Calculated properties

| Crystal | Space group | System | measured | Theory | Remark | Result |
|---|---|---|---|---|---|---|
| Al₂As₃Na₂ | P2₁/c, #14 | - | - | PBEsol+D3(BJ) | - | calculated band gap 1.19 eV |
| orthorhombic Cu₂Se₄SiZn | - | -1% biaxial strain parallel to (010) | unstrained Cu2Se4SiZn (wurtz-stannite, Pmn21): smallest direct gap 2.35 eV (300 K) | r²SCANh | - | calculated smallest direct gap 1.674 eV |
| Ti3Ga3Al2 | Pmmm | - | - | PET-OMAD-S (machine-learned potential) | - | volume 15.3 Å³/atom |
| C₂GaOTi₄ | P-6m2, #187 | - | - | MACE-MPA-0 (machine-learned potential) | - | elastic constant C44 67.28 GPa; Poisson's ratio (Hill average) 0.259; longitudinal speed of sound in a polycrystal 7.134 km/s; transverse speed of sound in a polycrystal 4.070 km/s; elastic Debye temperature 590.5 K |
| Zr3W3C5 | Cm | -1% biaxial strain in the (001) plane | - | PET-MAD-S 1.6 (machine-learned potential) | - | volume 12.4 Å³/atom |
| CsAlAsH | P3m1 | +2.4% biaxial strain in the (0001) plane, other dimensions held | - | HSE06 | - | calculated smallest direct gap 2.360 eV; hole mass (harmonic mean over directions) 1.074 m_e; energy relative to the unstrained cell 8.802 meV/atom; mean in-plane stress, positive in tension 2.245 GPa |
| Cu₂PdTe₆ | P-31m, #162 | +0.5% biaxial strain parallel to (0001) | - | r²SCAN | - | calculated band gap 0.00 eV |
| TiNiAl4 | P-1 | - | - | r²SCAN | - | volume 15.1 Å³/atom |
| Bi-I | - | -1% biaxial strain parallel to (10-10) | unstrained Bi (R-3m): smallest direct gap 0.01 eV (0 K, L-point gap of a semimetal, indirect band overlap) | TASK | - | calculated band gap 0.00 eV |
| Cu₂GeS₃ | Imm2, #44 | at 2.5 GPa | - | LDA | - | density of states within about 0.2 eV of the Fermi level 0.077 states/eV per atom |
| C₄H₁₂Si | Pnma, #62 | at 4 GPa | - | r²SCAN+D3(BJ) | - | volume 7.1 Å³/atom |
| Ge₃In₂Te₆ | R-3m, #166 | - | - | r²SCAN+rVV10 | - | density 6.370 g/cm³; mean distance to the nearest neighbour 2.927 Å; lattice constant a 4.227 Å; lattice constant c 61.31 Å; mean distance from the In site to its 6 nearest neighbours 3.013 Å |
| BaNaNbO₆Sn | F-43m, #216 | - | - | PBEsol | - | bulk modulus 169 GPa |
| Y6NbO12 | R-3 | - | - | r²SCAN | - | formation energy -3.68 eV/atom |
| CuCo5 | Cmmm | - | - | PBEsol | doubtful | largest spin moment on one atom 1.640 μB |
| Mo₆Nb | R-3m, #166 | +1.2% biaxial strain parallel to (0001) | - | PBEsol | - | volume 15.8 Å³/atom |
| PdPt | Cmmm | - | - | r²SCAN | doubtful: the cells may differ in a second way, such as a distortion that only some of them made, so their differences needn't come from the stated change | mean distance to the nearest neighbour 2.719 Å; lattice constant a 4.711 Å; lattice constant b 8.276 Å; lattice constant c 4.705 Å; mean distance from the Pd site to its 12 nearest neighbours 2.835 Å |
| AtK | Fm-3m, #225 | - | - | MS-B86bl | - | formation energy -1.58 eV/atom |
| SrCaPb | Pnma | +2.4% shear strain between [010] and [001] | - | r²SCANh | - | calculated band gap 0.93 eV |
| Ag2HgZrS2Te2 | C2 | - | - | PET-MAD-S 1.6 (machine-learned potential) | - | formation energy -0.54 eV/atom |
| Al₄Ni₂Rh | R-3m, #166 | lattice parameters set to Ir₂RhAl₄ values | - | LDA | - | density of states within about 0.2 eV of the Fermi level 0.273 states/eV per atom |
| BaCo6As2 | P4/mmm | +2.4% biaxial strain in the (001) plane | - | SevenNet-0 (machine-learned potential) | - | volume 15.8 Å³/atom |
| CaCu2GeSe4 | I-4 | - | - | PBEsol | doubtful: the gap is so narrow that the bands may be inverted | electron effective mass 0.07 m_e |
| GeO₂ | P6₃/mmc, #194 | - | - | LDA+U | - | electron effective mass 0.33 m_e |